First-principles data

formula  case  functional  remark  result
amorphous indium tin oxide (In:Sn = 5:1 in atomic ratio) with interstitial hydrogen  realization no. 2 of the 155-atom cell  HSE06 + transition-state theory with r2SCAN prefactors  a learned potential made the glass; the activation energy is too high, to judge by measurements on In-Ga-Zn oxides  activation energy E_a for diffusion of the defect with charge +1 between 100 and 400 °C 1.38 eV; log10 of the Arrhenius prefactor of the diffusivity in cm²/s for charge +1 between 100 and 400 °C -2.0
interstitial H in amorphous In2O3 (in cells of 150 atoms)  realization no. 3 of the 150-atom cell  DD-PBE0 + transition-state theory with r2SCAN prefactors  a learned potential made the glass; the activation energy is too high, to judge by measurements on In-Ga-Zn oxides  activation energy E_a for diffusion of the defect with charge +1 between 100 and 400 °C 1.10 eV; log10 of the Arrhenius prefactor of the diffusivity in cm²/s for charge +1 between 100 and 400 °C -2.7
amorphous indium silicon oxide (In:Si = 5:1 in atomic ratio) with interstitial hydrogen  realization no. 2 of the 155-atom cell  DD-PBE0 + transition-state theory with r2SCAN prefactors  a learned potential made the glass; the activation energy is too high, to judge by measurements on In-Ga-Zn oxides  activation energy E_a for diffusion of the defect with charge +1 between 100 and 400 °C 1.30 eV; log10 of the Arrhenius prefactor of the diffusivity in cm²/s for charge +1 between 100 and 400 °C -1.3
interstitial H in amorphous SnO2  156-atom sample no. 4  r2SCAN + transition-state theory  a learned potential made the glass; the activation energy is too high, to judge by measurements on In-Ga-Zn oxides  activation energy E_a for diffusion of the defect with charge +1 between 100 and 400 °C 1.22 eV; log10 of the Arrhenius prefactor of the diffusivity in cm²/s for charge +1 between 100 and 400 °C -1.4
amorphous indium zinc oxide (In:Zn = 1:2 in atomic ratio) with interstitial hydrogen  realization no. 3 of the 156-atom cell  HSE06 + transition-state theory with r2SCAN prefactors  a learned potential made the glass; the activation energy is too high, to judge by measurements  activation energy E_a for diffusion of the defect with charge +1 between 100 and 400 °C 1.14 eV; log10 of the Arrhenius prefactor of the diffusivity in cm²/s for charge +1 between 100 and 400 °C -1.4
O vacancy in amorphous Ga–Zn–O with a cation ratio Ga:Zn of 5:1  realization no. 4 of the 174-atom cell  HSE06 + transition-state theory with r2SCAN prefactors  a learned potential made the glass; not checked against measurements; corrected for the glass's own relaxation  activation energy E_a for diffusion of the defect with charge +2 between 100 and 400 °C 1.62 eV